When Sn4InSb(0001) surface (R-3m, no. 166) is calculated with RPBE, the ΔE_ads(CO) at the RPBE level is -0.01 eV, the ΔE_ads(COOH) at the RPBE level is 0.16 eV and the CO adsorption energy minus COOH adsorption energy using the RPBE functional is -0.17 eV.
When Zr2SiAsSe2(0 1 1) surface (Pmmm, no. 47) is calculated with RPBE, the ΔE_ads(CO) at the RPBE level is -0.68 eV.
We ran RPBE on the (0001) surface of Ti4Ta2Sn3C4 (R3m) and found that its ΔE_ads(CO) at the RPBE level is -0.02 eV.
When In2PtPdBa (P4/nmm, no. 129) is calculated with RPBE (remark: −1.20 eV on another face), the ΔE_ads(CO) at the RPBE level is -0.96 eV.